formula & symmetry & system & theory & remark & result & measured \\
\hline
tetragonal tungsten bronze K3W5O15 & - & - & r2SCAN & the magnetic order is undecided & maximum local magnetic moment 0.04 Bohr magnetons; magnetization 0.01 T; abs(P(E_F)) 18 % & - \\
Lu2NbO5(OH) & Cc & - & r2SCAN & - & magnetic moment 0.00 μB per atom & - \\
Ag5Gd2In3O10 & R-3m & - & r2SCAN & - & maximum local magnetic moment 6.83 Bohr magnetons; magnetization 0.00 T; energy change from FM to the most stable non-FM ordering -6 meV per magnetic atom & - \\
NiZr4S8 & C2/m & j: 0.2, double counting: fixed, kelvin: 600 & PBEsol+DMFT at 600 K with J = 0.2 eV and a fixed double counting, paramagnetic & - & calculated paramagnetic-phase band gap from dynamical mean-field theory 0.0 eV; ratio of the DMFT effective mass to the band mass 2.2; DMFT Sommerfeld coefficient per mole of formula units 15.3 mJ/(mol K²); DMFT long-time local moment along one axis in the paramagnetic state, maximum over sites 0.5 Bohr magnetons; largest instantaneous local magnetic moment along one axis from DMFT 1.02 Bohr magnetons & - \\
HfCo3 & Fm-3m & - & r2SCAN & - & theoretical density 11.01 g/cm3; energy above the lowest-energy combination of other phases 162 meV atom⁻¹; cohesive energy (E_coh) 5.21 eV per atom; density of states at the Fermi level 1.09 per eV per atom & - \\
Y2Se3 & Fddd & - & r2SCAN+rVV10 & - & theoretical density 4.82 g/cm3; energy above the lowest-energy combination of other phases -69 meV atom⁻¹; cohesive energy (E_coh) 5.55 eV per atom & density 5.13 g/cm³ \\
FeCo2B & Pmc21 & - & PBE & - & theoretical density 8.04 g/cm3; energy above the lowest-energy combination of other phases 33 meV atom⁻¹; cohesive energy (E_coh) 5.50 eV per atom; density of states at the Fermi level 0.98 per eV per atom & - \\
NiVO3 & P-1 & - & HSE06 & - & calculated smallest direct gap 2.79 eV & - \\
K2LiVSe4 & Fddd & - & PBE & - & magnetic moment 0.00 μB per atom & - \\
V5O8 & C2/m & - & r2SCAN+U & - & volume 10.6 Å³ per atom & - \\
MgMnNi3Cu & R3m & - & r2SCAN & - & theoretical density 6.98 g/cm3; energy above the lowest-energy combination of other phases 65 meV atom⁻¹; cohesive energy (E_coh) 3.92 eV per atom; density of states at the Fermi level 0.68 per eV per atom & - \\
C3O3N3Cl3 & C2/c & - & r2SCAN+D4 & - & theoretical density 2.03 g/cm3; energy above the lowest-energy combination of other phases 309 meV atom⁻¹ & - \\
Ag2CuF6 & P21/c & - & r2SCAN & - & maximum local magnetic moment 0.81 Bohr magnetons; magnetization 0.00 T; energy change from FM to the most stable non-FM ordering -15 meV per magnetic atom & - \\
Li2CoH7 & P42nm & - & r2SCAN & - & magnetic moment 0.00 μB per atom & - \\
NiTiO3 & R3c & - & r2SCAN & - & maximum altermagnetic spin splitting 0.12 eV; E(lowest non-altermagnetic order) − E(lowest altermagnetic order) 4.3 meV per magnetic atom & - \\
MnFe3B & Cmcm & - & a learned potential, harmonic, on a structure that the potential relaxed and DFT didn't & - & MLIP-predicted lowest ω_opt(Γ) (< 0 if imaginary) 137 cm^-1; highest Γ-point phonon frequency without LO-TO splitting (machine-learning potential) 569 cm^-1; minimum phonon frequency over cell-doubling q-points with a machine-learned interatomic potential (negative values denote imaginary frequencies) 79 cm^-1; imaginary soft-mode frequency from an ML potential (most negative value, 0 if none) 0 cm^-1; upper limit of the phonon spectrum predicted by an ML potential 597 cm^-1; ⟨ω_ph⟩ (ML potential) 282 cm^-1 & - \\